DFT results

r2SCAN meta-GGA gives Ga2Pd3Ca (P6/mmm) a magnetic moment of 0.00 Bohr magnetons per atom.
r2SCAN meta-GGA predicts that Bi2CuPd5 (Pmma) has a magnetic moment of 0.00 Bohr magnetons per atom.
r2SCAN meta-GGA gives WScN3 (R3c) a magnetic moment of 0.00 Bohr magnetons per atom.
r2SCAN+rVV10 predicts that Fe3LiK2P4 (Ibam) has a magnetic moment of 0.00 Bohr magnetons per atom.
r2SCAN meta-GGA gives Cs2AgIrO5 (Fmm2) a magnetic moment of 0.00 Bohr magnetons per atom.
r2SCAN+D4 predicts that SiNBr (Pca21) has a magnetic moment of 0.00 Bohr magnetons per atom.
r2SCAN+rVV10 predicts that VTiF6 (P4/mcc) (remark: the magnetic order is undecided) has a magnetic moment of 0.38 Bohr magnetons per atom.
r2SCAN meta-GGA gives CuSbCl4 (I41/a) a magnetic moment of 0.00 Bohr magnetons per atom.
r2SCAN meta-GGA predicts that ordered Cs0.25Li0.75Cl (Cmcm) has a magnetic moment of 0.00 Bohr magnetons per atom.
r2SCAN+rVV10 predicts that Ca7Se6Cl2 (P4/mmm) has a magnetic moment of 0.00 Bohr magnetons per atom.
r2SCAN+U+rVV10 gives ScFeSrO4 (C2/m) a magnetic moment of 0.00 Bohr magnetons per atom.
DFT (PBE) gives CoCeAs (F-43m) a magnetic moment of 0.00 Bohr magnetons per atom.
HSEsol predicts that AlZn2AgTe4 (I-4) has a magnetic moment of 0.00 Bohr magnetons per atom.
r2SCAN meta-GGA gives Mn3Co2ZnSb3 (Imm2) a magnetic moment of 1.34 Bohr magnetons per atom.
DFT (PBE) predicts that Co3Fe (Pm-3m) has a magnetic moment of 1.85 Bohr magnetons per atom.
DFT (PBEsol) gives CaNaCl3 (Cmcm) a magnetic moment of 0.00 Bohr magnetons per atom.
r2SCAN meta-GGA predicts that CoMn2FeO8H2 (Pm) has a magnetic moment of 0.07 Bohr magnetons per atom.
r2SCAN+rVV10 gives KSbO2 (C2/c) a magnetic moment of 0.00 Bohr magnetons per atom.
DFT (PBE) gives NiCr (P4/mmm) a magnetic moment of 0.00 Bohr magnetons per atom.
r2SCAN meta-GGA gives W2Co21B6 (Fm-3m) (remark: the magnetic order is undecided) a magnetic moment of 0.85 Bohr magnetons per atom.
r2SCAN+rVV10 predicts that Be11CAs6 (R3) has a magnetic moment of 0.00 Bohr magnetons per atom.
r2SCAN+U gives Mn5As2F30 (P-1) a magnetic moment of 0.00 Bohr magnetons per atom.
r2SCAN meta-GGA gives Mg2NiH4 (I-42m) a magnetic moment of 0.00 Bohr magnetons per atom.
r2SCAN+rVV10 predicts that CsSrBi (Pnma) has a magnetic moment of 0.00 Bohr magnetons per atom.
DFT (PBE) predicts that L21 MnCo2Sb has a magnetic moment of 1.50 Bohr magnetons per atom.
r2SCAN meta-GGA predicts that SrFe2O4 (Cmc21) has a magnetic moment of 0.00 Bohr magnetons per atom.
r2SCAN meta-GGA predicts that KIrCl2F4 (P42/mcm) has a magnetic moment of 0.00 Bohr magnetons per atom.
r2SCAN meta-GGA predicts that SnGa3Au2 (Pn-3m) has a magnetic moment of 0.00 Bohr magnetons per atom.
r2SCAN meta-GGA gives AgYS2 (P212121) a magnetic moment of 0.00 Bohr magnetons per atom.
r2SCAN meta-GGA predicts that TiNa4Se4 (P-421c) has a magnetic moment of 0.00 Bohr magnetons per atom.
r2SCAN meta-GGA gives Ti2YTe4 (C2/m) a magnetic moment of 0.00 Bohr magnetons per atom.
DFT (PBE) predicts that NiCo7 (Im-3m) has a magnetic moment of 1.60 Bohr magnetons per atom.